Computed values

SiAs2Se5 (C2) | r2SCAN+rVV10 | crystallographic density Dx 3.71 g/cm3 | E_compound − E_competing phases 67 meV/atom | cohesion energy 3.26 eV/atom
Mg3V7Si5O20 (C2/m) | r2SCAN+U | crystallographic density Dx 4.30 g/cm3 | E_compound − E_competing phases 21 meV/atom
BeB2CN4 (I-42m) | r2SCAN | crystallographic density Dx 3.43 g/cm3 | E_compound − E_competing phases 98 meV/atom | cohesion energy 6.26 eV/atom
Bi4O2(SO4)S3 (P-1) | r2SCAN+rVV10 | crystallographic density Dx 7.03 g/cm3 | E_compound − E_competing phases 42 meV/atom | cohesion energy 3.94 eV/atom
Mg5P2Te2 (R-3m) | r2SCAN+rVV10 | crystallographic density Dx 3.64 g/cm3 | E_compound − E_competing phases 32 meV/atom | cohesion energy 3.23 eV/atom
ScSb3S6 (P21/m) | r2SCAN | crystallographic density Dx 3.93 g/cm3 | E_compound − E_competing phases 29 meV/atom | cohesion energy 3.69 eV/atom
LaAu3Al4 (P4/mmm) | r2SCAN | crystallographic density Dx 8.76 g/cm3 | E_compound − E_competing phases 0 meV/atom | cohesion energy 4.26 eV/atom | D(EF) 0.43 per eV per atom
MnIrB (Pnma) | r2SCAN | crystallographic density Dx 12.31 g/cm3 | cohesion energy 5.96 eV/atom | D(EF) 0.29 per eV per atom
Mg2SiO4 (P4/nmm) | r2SCAN | crystallographic density Dx 2.73 g/cm3 | E_compound − E_competing phases 279 meV/atom | cohesion energy 5.58 eV/atom; vs experiment: Mg2SiO4 (orthorhombic, Pnma): density 3.21 g/cm³ (298 K)
CoAu2Mo2Te5 (P2_1/m) | r2SCAN+rVV10 | crystallographic density Dx 9.23 g/cm3 | E_compound − E_competing phases 51 meV/atom | D(EF) 0.14 per eV per atom
TlBi2AsTe2 (P-3m1) | r2SCAN+rVV10 | crystallographic density Dx 8.35 g/cm3 | E_compound − E_competing phases 36 meV/atom | cohesion energy 2.80 eV/atom
Ag2Cu3O6 (P-1) | r2SCAN | crystallographic density Dx 6.18 g/cm3 | cohesion energy 3.60 eV/atom | D(EF) 0.376 per eV per atom
Al3B2 (Pmmm), spin-restricted | r2SCAN | crystallographic density Dx 3.01 g/cm3 | cohesion energy 4.54 eV/atom | D(EF) 0.23 per eV per atom
ZnSnWSe5 (P3) | r2SCAN+rVV10 | crystallographic density Dx 6.55 g/cm3 | E_compound − E_competing phases 61 meV/atom | cohesion energy 3.92 eV/atom | D(EF) 0.06 per eV per atom
RuO3 (P2_12_12) | r2SCAN+rVV10 | crystallographic density Dx 5.11 g/cm3 | E_compound − E_competing phases 54 meV/atom | cohesion energy 4.71 eV/atom | D(EF) 0.15 per eV per atom
La3Nb2Ge2 (P2/m) | r2SCAN | crystallographic density Dx 6.78 g/cm3 | E_compound − E_competing phases 110 meV/atom | cohesion energy 5.17 eV/atom | D(EF) 0.73 per eV per atom